Computed values

Q: What does LAK on r²SCAN geometries give for an In atom (neighbours O at 2.11, 2.15, 2.17, 2.21 and 2.27 Å; nearest metal Ga at 3.29 Å; 2.17 Å from the defect) at an O vacancy (charge +2; the missing O was bonded to 3 In and 1 Ga; nearest metals In at 2.2 Å, Ga at 2.2 Å, In at 2.4 Å, In at 2.7 Å and Zn at 3.0 Å) in amorphous In-Ga-Zn oxide (In:Ga:Zn = 4:1:1) (remark: such values missed their lab check, which had only other elements; a learned potential made the glass; includes a lasting rearrangement of the glass)?
A: The ¹¹⁵In quadrupole coupling C_Q (eQV_zz/h) is -127 MHz and the asymmetry parameter of the nuclear quadrupole interaction is 0.33.

Q: What does LAK on r²SCAN geometries give for an In atom (with a share of the trapped electrons; neighbours O at 2.04, 2.42 and 2.43 Å; H at 2.35 Å; nearest metal In at 2.82 Å; 2.22 Å from the defect) at an O vacancy holding one H (charge -1; as H on metal; the missing O was bonded to 1 In and 3 Zn; nearest metals Zn at 1.8 Å, Zn at 2.1 Å, In at 2.2 Å, Zn at 2.4 Å and Zn at 3.3 Å) in amorphous In-Zn mixed oxide with a molar In-to-Zn ratio of 1:1 (remark: such values missed their lab check, which had only other elements; a learned potential made the glass; it may ionize in a larger cell; metals trap two of the electrons, and in HSE06 such forms are almost never as stable as charge +1)?
A: The ¹¹⁵In quadrupole coupling C_Q (eQV_zz/h) is -533 MHz and the asymmetry parameter of the nuclear quadrupole interaction is 0.44.

Q: What does HSE06 on r²SCAN geometries give for an In atom (bonded to 6 O at 2.07 to 2.43 Å) in amorphous In-Ga mixed oxide with a molar In-to-Ga ratio of 3:1 (pristine, quenched model 2) (remark: such values missed their lab check, which had only other elements; a learned potential made the glass; the sign means little, as η is near 1)?
A: The ¹¹⁵In quadrupole coupling C_Q (eQV_zz/h) is -191 MHz.

Task: estimate the r²SCAN result for an In atom (bonded to 5 O; 3.52 Å from the defect) at an O vacancy holding two H (charge +2; as one H on metal and a hydroxyl; the missing O was bonded to 4 In; nearest metals In at 2.0 Å, In at 2.2 Å, In at 2.3 Å, In at 2.5 Å and Ga at 3.5 Å) in amorphous In-Ga-Zn oxide (In:Ga:Zn = 3:1:2) (remark: such values missed their lab check, which had only other elements; a learned potential made the glass; includes a lasting rearrangement of the glass).
Answer: ¹¹⁵In quadrupole coupling C_Q (eQV_zz/h) -252 MHz and asymmetry parameter of the nuclear quadrupole interaction 0.10

Q: What does LAK on r²SCAN geometries give for an In atom (with a share of the trapped electrons; neighbours O at 2.15, 2.19, 2.23, 2.36 and 2.64 Å; nearest metal In at 3.07 Å; 3.87 Å from the defect) at interstitial H (charge -1; as a hydroxyl; nearest metals Ga at 2.5 Å, Ga at 2.6 Å, In at 2.8 Å, Ga at 3.1 Å and Ga at 3.1 Å) in non-crystalline In–Ga–Zn oxide with [In]:[Ga]:[Zn] = 2:1:1 (remark: such values missed their lab check, which had only other elements; a learned potential made the glass; it may ionize in a larger cell; metals trap two of the electrons, and in HSE06 such forms are almost never as stable as charge +1; includes a lasting rearrangement of the glass; the sign means little, as η is near 1)?
A: The ¹¹⁵In quadrupole coupling C_Q (eQV_zz/h) is -217 MHz and the asymmetry parameter of the nuclear quadrupole interaction is 0.98.

Task: estimate the LAK on r²SCAN geometries result for an In atom (bonded to 5 O; 3.98 Å from the defect) at an O vacancy holding one H (charge -1; as H on metal; the missing O was bonded to 1 Ga and 2 Zn; nearest metals Ga at 1.8 Å, Zn at 2.0 Å, Zn at 2.7 Å, Ga at 3.0 Å and Ga at 3.3 Å) in amorphous InGaZnO4 (cooled at 3 K/ps) (remark: such values missed their lab check, which had only other elements; a learned potential made the glass; metals trap two of the electrons, and in HSE06 such forms are almost never as stable as charge +1; includes a lasting rearrangement of the glass).
Answer: ¹¹⁵In quadrupole coupling C_Q (eQV_zz/h) 91 MHz

Q: What does r²SCAN with semicore states give for an In atom (bonded to 5 O at 2.05 to 2.26 Å) in non-crystalline In–Ga–Zn oxide with [In]:[Ga]:[Zn] = 10:1:1 (pristine, quenched model 2) (remark: such values missed their lab check, which had only other elements; a learned potential made the glass)?
A: The ¹¹⁵In quadrupole coupling C_Q (eQV_zz/h) is -248 MHz.

Task: estimate the r²SCAN result for an In atom (bonded to 5 O and 1 H; to 5 O without the defect; 2.10 Å from the defect) at interstitial H (charge -1; as H on metal; nearest metals Zn at 1.6 Å, In at 2.1 Å, In at 3.1 Å, In at 3.6 Å and Zn at 3.6 Å) in amorphous In-Zn mixed oxide with a molar In-to-Zn ratio of 2:1 (remark: such values missed their lab check, which had only other elements; a learned potential made the glass; usually not the lowest form at this charge).
Answer: ¹¹⁵In quadrupole coupling C_Q (eQV_zz/h) -203 MHz and asymmetry parameter of the nuclear quadrupole interaction 0.73